Calculated properties

Task: estimate the LAK on r2SCAN geometries result for an O atom (bonded to 1 In, 1 Ga and 1 Zn; 2.75 Å from the defect) at interstitial H (charge -1; as H on metal; nearest metals Zn at 1.6 Å, In at 2.1 Å, Zn at 2.8 Å, In at 3.0 Å and Ga at 3.3 Å) in non-crystalline InGaZnO4 (remark: such values missed their lab check; a learned potential made the glass; usually not the lowest form at this charge).
Answer: NQCC C_Q for ¹⁷O 4.93 MHz